Calculated properties

Q: What does r2SCAN on HSE06 geometries give for a chromium-for-aluminum substitution (Cr_Al) in wurtzite AlN (charge +2, spin 1/2, about Cs symmetry, nucleus: Cr with 4 N at 1.79 to 1.81 Å, part of the defect and with the most spin) (remark: not checked against measurements)?
A: The ⁵³Cr quadrupolar coupling constant CQ is -27.8 MHz.